Computed values

When a neutral Ta-on-Nb antisite (TaNb) in orthorhombic TaNb$_{2}$Mo$_{2}$Si$_{10}$ (Fmmm, #69) (vs. pure elements, 45 atoms/cell) is calculated with PET-OMat-S (machine-learned potential), the E$_{f}$ is 0.11 eV.

We ran PBEsol+D3 on the neutral Te vacancy (VTe) (3-fold site) in beta-TeI (C2/m, #12) (I-rich limit, 24-atom supercell) (remark: doubtful: it includes the strain energy of another functional's geometry) and found that its E$_{f}$ is -0.05 eV.

When a neutral Al-on-Ba antisite (AlBa) in tetragonal BaAu$_{2}$GaAl (I-4m2, #119) (vs. pure elements, 25 atoms/cell) is calculated with HSE06 (remark: doubtful: it includes the strain energy of another functional's geometry), the E$_{f}$ is 2.72 eV.

When a neutral Sr vacancy in SrNbO3 (R-3c) (40-atom cell, from the pure elements) is calculated with MS-B86bl (remark: doubtful: it includes the strain energy of another functional's geometry), the E$_{f}$ is 1.35 eV.

When the neutral Ir vacancy (VIr) in tetragonal TiIr$_{2}$Cu (P4/mmm, #123) (vs. pure elements, 32 atoms/cell) is calculated with AM05 (remark: doubtful: it includes the strain energy of another functional's geometry), the E$_{f}$ is 2.23 eV.

We ran r2SCAN on a neutral As vacancy (site 3 of 4) in In4Al3As4Sb3 (Imm2) (28-atom cell, from the pure elements) (remark: doubtful) and found that its E$_{f}$ is 2.52 eV.

We ran HSE06 on a neutral Pb-on-S antisite (PbS) in trigonal MgPb$_{2}$S$_{2}$Se (P-3m1, #164) (vs. pure elements, 24 atoms/cell) (remark: doubtful: it includes the strain energy of another functional's geometry) and found that its E$_{f}$ is 3.92 eV.

When the neutral Pt vacancy (VPt) in tetragonal ZrPtPd$_{2}$ (P4/mmm, #123) (vs. pure elements, 32 atoms/cell) is calculated with HSE06 (remark: doubtful: it includes the strain energy of another functional's geometry), the E$_{f}$ is 2.99 eV.